Simulation summary

SrV2O5 in No. 59, gap: HSE06, wavelength: 589, thickness: 500 by r²SCAN+U with independent particles and HSE06's gap, at 589 nm -> refractive index at 589 nm, if that lies below the direct gap 2.03, birefringence at 589 nm, if that lies below the direct gap 0.135
Sr2AlO3F in P4/nmm, gap: HSE06, wavelength: 589, thickness: 500 by r²SCAN with independent particles and HSE06's gap, at 589 nm -> refractive index at 589 nm, if that lies below the direct gap 1.75, birefringence at 589 nm, if that lies below the direct gap 0.019
Rb2LiSbCl6 in No. 225, gap: G0W0, wavelength: 589, thickness: 500 by r²SCAN with independent particles and G0W0's gap, at 589 nm -> refractive index at 589 nm, if that lies below the direct gap 1.81, birefringence at 589 nm, if that lies below the direct gap 0.000
Mg3WN4 in No. 31, gap: G0W0, wavelength: 589, thickness: 500 by r²SCAN with independent particles and G0W0's gap, at 589 nm -> refractive index at 589 nm, if that lies below the direct gap 2.19, birefringence at 589 nm, if that lies below the direct gap 0.032